Simulation summary

Crystal	Space group	Theory	Result
RbHo2Cu3S5	Cmcm	DFT (r2SCAN)	Rb 4p PDOS per atom integrated over occupied states 6.0; centre of gravity of the occupied Rb 4p states with respect to the top of the valence band -11.04 eV; Ho 5d PDOS per atom integrated over occupied states 2.0; Cu 3d PDOS per atom integrated over occupied states 9.7; centre of gravity of the occupied Cu 3d states with respect to the top of the valence band -1.93 eV; S 3p PDOS per atom integrated over occupied states 4.9
trigonal BaCa$_{2}$O$_{3}$	P$\bar{3}$m1	r2SCAN shifted to the HSE06 gap	absorption threshold for vertical transitions at α = 1 μm⁻¹ 4.09 eV; calculated absorption onset energy minus bandgap 0.22 eV; absorption threshold for vertical transitions at α = 10 μm⁻¹ 4.50 eV; optical absorption coefficient for vertical transitions at a wavelength of 589 nm 0.00 per μm; theoretical maximum power conversion efficiency of a 0.5 μm thick solar cell from direct absorption 0.0 %